Computed values

Crystal & Case & Functional & Remark & Result \\
\hline
Pca21-phase HfO$_2$ doped with 12.5% La and 6.25% Ce (cation-site basis) and containing 3.12% compensating O vacancies (O-site basis) & σ = 0, single SQS configuration, Hf$_{26}$La$_4$Ce$_2$O$_{62}$ & r2SCAN+rVV10 & the polar phase is strongly distorted & density 9.605 g/cm^3; effective polar-mode frequency 272 cm-1 \\
OH-containing amorphous SiO$_2$ (OH/Si molar ratio 1/6, cell composition Si$_{36}$O$_{75}$H$_6$) & reaction Si-OH + HCl → Si-Cl + H2O of one molecule with one Si-OH bond, at one 1.62 Å bond picked for a low product, with the attacked Si bonded to 4 O, and the leaving O to 1 H and 1 Si at an angle of 124° to the bond, before the molecule comes & r2SCAN+rVV10 & the glass is a bond-switching model & net Bader charge of the silicon atom under attack 3.26 e; leaving O Bader charge -1.48 e \\